Computed values

formula & space group & case & theory & remark & result & observed \\
\hline
MnBi$_2$S$_4$ & - & free-standing 2D crystal & HSE06 hybrid DFT & - & electron affinity (EA) 4.37 eV & - \\
monoclinic MgZn$_2$O$_3$ & Cc, no. 9 & uniaxial strain ∥ [001]: -4.5% & DFT (PBEsol) & - & effective mass of electrons 0.24 m0 & - \\
trigonal SnSi$_5$ & P3m1, no. 156 & (0001) biaxial strain, ε$_∥$ = +1%, ε$_⊥$ = 0 & DFT (PBEsol) & - & calculated smallest valence-to-conduction band gap at the same k-point 0.286 eV & - \\
tetragonal Sr$_2$NbPbO$_6$ & P4/mmm, no. 123 & - & r2SCAN meta-GGA & - & average volume per atom 15.1 Å³/atom & - \\
orthorhombic LaPdFeGe$_2$ & F222, no. 22 & (001) biaxial strain, ε$_∥$ = -2.4%, ε$_⊥$ = 0 & PET-OMat-S (machine-learned potential) & - & E$_{strained}$ − E$_{unstrained}$ 11.16 meV per atom; average in-plane normal stress (+ tensile, − compressive) -3.983 GPa & - \\
hexagonal KBi$_4$O$_6$I & P6/mmm, no. 191 & - & DFT-LDA & - & lowest optical-branch frequency at the BZ center (negative for an imaginary mode) -81.82 cm⁻¹ & - \\
orthorhombic NaSe$_2$NbO$_7$ & Cmcm, no. 63 & - & HSE06 hybrid DFT & - & calculated bandgap energy 3.61 eV & - \\
CoAu2Cu3 & P2/m & +1% biaxial strain in the (001) plane & DFT (PBE) & - & net spin moment 0.27 Bohr magnetons per atom & - \\
monoclinic ordered W$_{0.75}$Mo$_{0.25}$S$_{0.5}$Se$_{1.5}$ & Pm, no. 6 & - & PBE+D3(BJ) & - & average volume per atom 19.2 Å³/atom & - \\
spinel Na$_2$WO$_4$ & - & - & DFT-LDA & - & calculated smallest valence-to-conduction band gap at the same k-point 4.697 eV & - \\
hexagonal Hf$_3$Al$_3$C$_5$ & P6$_3$/mmc, no. 194 & - & DFT (PBEsol) & - & average volume per atom 11.7 Å³/atom & - \\
BiSbTe$_3$ & - & free-standing 2D crystal, under an in-plane biaxial strain of +1.5% & PBE+D3(BJ) & - & electron affinity (EA) 4.46 eV & - \\
tetragonal ordered BaHf$_{0.5}$Zr$_{0.5}$P$_2$ & P4mm, no. 99 & -1% equibiaxial strain in (001) & PET-OMAD-S (machine-learned potential) & - & average volume per atom 27.2 Å³/atom & - \\
tetragonal ordered BaHf$_{0.5}$Zr$_{0.5}$O$_3$ & P4/mmm, no. 123 & - & DFT (PBE) & - & calculated bandgap energy 3.36 eV & - \\
hexagonal InGaO$_3$ & - & - & PBE0@PBE & - & calculated smallest valence-to-conduction band gap at the same k-point 4.095 eV & InGaO3 (β-Ga2O3 type, C2/m): band gap 3.3 eV (approximate) \\
Sn3ZnO4 & Pmm2 & - & MACE-MPA-0+D3(BJ) (machine-learned potential) & - & average volume per atom 18.0 Å³/atom & - \\
tetragonal KLaSn$_2$O$_6$ & I$\bar{4}$2m, no. 121 & -2.25% equibiaxial strain in (001) & DFT (PBEsol) & - & E$_{strained}$ − E$_{unstrained}$ 12.49 meV per atom; average in-plane normal stress (+ tensile, − compressive) -6.658 GPa & - \\
tetragonal AlNi & P4/mmm, no. 123 & lattice parameters set to AlCu values & DFT (PBEsol) & - & transverse sound velocity v$_t$ of the polycrystalline aggregate 3.120 km s⁻¹; elastic Debye temperature θ$_D$ 440.9 K & - \\
monoclinic Ge$_5$C$_7$ & Cm, no. 8 & - & DFT-LDA & - & N(E) within ~0.4 eV of E$_F$ 0.103 states/eV per atom & - \\
orthorhombic In$_3$Ga$_3$PAs$_5$ & Pmm2, no. 25 & uniaxial strain ∥ [001]: -0.75% & PBEsol0 & - & calculated smallest valence-to-conduction band gap at the same k-point 1.546 eV & - \\
monoclinic Au$_3$In$_2$Bi & C2/m, no. 12 & - & PET-OMAD-S (machine-learned potential) & - & formation energy from the elements -0.04 eV per atom & - \\
θ-Al2O3 & C2/m & +3% biaxial strain in the (001) plane, other dimensions held & HSE06@PBE & - & calculated bandgap energy 5.96 eV & unstrained Al2O3 (θ, C2/m): band gap 7.4 eV \\
trigonal VSiC$_2$ & P3m1, no. 156 & - & DFT (PBE) & doubtful & N(E) within ~0.2 eV of E$_F$ 0.250 states/eV per atom & - \\
Cs2SnI6 & Fm-3m & - & PBE+D3 & - & calculated smallest valence-to-conduction band gap at the same k-point 0.258 eV & - \\